Computed values

Within LDA, Sn3Ge2CPb2 (space group R3m) is found to have a volume of 27 Å³ per atom.

CuAg₉ (space group No. 123) was studied in MGGAC, where its density of states within about 0.2 eV of the Fermi level equals 0.253 states/eV per atom.

Si3Ge7 (space group R3m) was studied in r2SCAN, where its lowest optical phonon at the zone centre (negative if imaginary) equals 52.17 cm⁻¹.

Within LDA, Pb3O4 (space group Pbam) (-1.5% biaxial strain in the (100) plane) is found to have a theoretical smallest direct gap of 1.041 eV.

Zn₂CdMgTe₄ (space group No. 160) was studied in PBEsol (remark: doubtful), where its mean electronic relative permittivity equals 8.149 and its long-wavelength refractive index (mean over directions) equals 2.855.

Within r²SCAN+rVV10, SnGeBi2Te5 (space group R3m) is found to have a volume of 33 Å³ per atom.

Zn₆CdTe₇ (space group No. 160) was studied in PBEsol, where its formation energy equals -0.4 eV per atom.

SnGe5Si2 (space group Cmm2) (+4.5% biaxial strain in the (001) plane) was studied in TPSS, where its volume equals 25 Å³ per atom.

Within PBEsol, Mn₂Ni₃Co (space group No. 10) (remark: not the ground state) is found to have a lowest optical phonon at the zone centre (negative if imaginary) of 130.7 cm⁻¹.

InAlZr₂ (space group No. 139) was studied in PBEsol (remark: without LO-TO splitting), where its highest zone-center phonon equals 260 cm⁻¹.

rock-salt gallium telluride (+2.25% biaxial strain in the (001) plane, other dimensions held) was studied in LDA, where its lowest optical phonon at the zone centre (negative if imaginary) equals 54.17 cm⁻¹.

Within HISS, SnCu₂SiO₆ (space group No. 25) (+2.25% shear strain between [100] and [010]) (remark: not the ground state) is found to have a largest spin moment on one atom of 0.799 μB, an energy relative to the unstrained cell of 0.402 meV/atom and a shear stress of 0.457 GPa.